Computed values

Task: estimate the PET-OMat-S (machine-learned potential) result for ZrPd2Ge3 [I4/mmm].
Answer: formation energy per atom -0.4 eV/atom

Q: What does MS-PBEl give for trigonal CsMnOsO6 (cesium manganese osmium oxide) [P-31m] (remark: doubtful: it includes the strain energy of another functional's geometry)?
A: The formation energy per atom is -1.2 eV/atom.

Q: What does PBEsol give for rhombohedral Mg5SSe5Zn [R3]?
A: The calculated density is 3.412 g cm⁻³, the average nearest-neighbour interatomic distance is 2.467 angstrom, the unit cell dimension a is 7.186 angstrom, the lattice parameter c is 20.04 angstrom and the average distance from the Zn site to its 4 nearest neighbors is 2.452 angstrom.

Q: What does LDA give for orthorhombic Ga2Na2SeTe3 [Fmm2] ((010) biaxial strain, ε = -2.4%)?
A: The calculated bandgap energy is 0.3 eV.

Task: estimate the MACE-MPA-0 (machine-learned potential) result for Na2Sn2O5 [C2/m].
Answer: compression modulus 55 GPa

Q: What does r²SCAN-L give for tetragonal Ti-Cu-Pt compound TiCu2Pt [P4/mmm] (with the lattice vectors of TiRu2Pt)?
A: The magnetic moment is 0.3 μ_B/atom.

Q: What does LAK give for Sr2TeSe2 [I4/mmm] (at 2 GPa)?
A: The harmonic mean of the directional hole effective masses is 0.580 mₑ.

Task: estimate the r²SCAN result for monoclinic silver carbonate (under uniaxial strain of +2% in the [001] direction, other dimensions fixed).
Answer: calculated bandgap energy 0.8 eV
Experiment gives unstrained Ag2CO3 (monoclinic, P21/m) a band gap of 2.5 eV.

Q: What does HSE06 give for trigonal SrNb2Se6 (strontium niobium selenide) [P-31m]?
A: The calculated density is 4.861 g cm⁻³, the average nearest-neighbour interatomic distance is 2.625 angstrom, the unit cell dimension a is 6.655 angstrom, the lattice parameter c is 6.654 angstrom and the average distance from the Se site to its 2 nearest neighbors is 2.560 angstrom.

Q: What does PBEsol give for BaLi2GeSSe3 [P1] (remark: doubtful: it relaxed to a cell whose proportions differ from the given one's by over 8%)?
A: The formation energy per atom is -1.2 eV/atom.

Task: estimate the PET-OMat-S (machine-learned potential) result for tetragonal Mn-Fe-Al compound Mn2FeAl3 [P4/mmm].
Answer: compression modulus 122 GPa

Task: estimate the PBEsol result for orthorhombic Fe2TlO3 (iron thallium oxide) [Cmcm].
Answer: average DOS within approximately ±0.4 eV of the Fermi level 0.599 states/eV per atom, spin polarisation in the vicinity of the Fermi level -95.35 % and maximum local spin moment 2.280 Bohr magnetons

Task: estimate the PET-OMat-S+D3(BJ) (machine-learned potential) result for monoclinic Ga4TaNb3O16 (gallium tantalum niobium oxide) [C2] (uniaxial [001] strain of -2.4%).
Answer: E(ε) − E(0) 5.105 meV per atom and axial stress under uniaxial loading (tensile positive) -6.221 GPa

Task: estimate the r²SCAN result for CoRu2Ni3Si6 [P4mm].
Answer: formation energy per atom -0.4 eV/atom

Task: estimate the LDA result for orthorhombic W-Ru-Co compound WRu2Co [Pmm2] (with the lattice vectors of NbRu2Co).
Answer: average DOS within approximately ±0.2 eV of the Fermi level 0.881 states/eV per atom

Task: estimate the HSE06+BSE result for lanthanum zirconate pyrochlore (+2.4% biaxial strain in (111), no Poisson relaxation) (remark: doubtful).
Answer: Eb (lowest direct exciton) 0.462 eV and refractive index at 589 nm including excitonic effects 2.139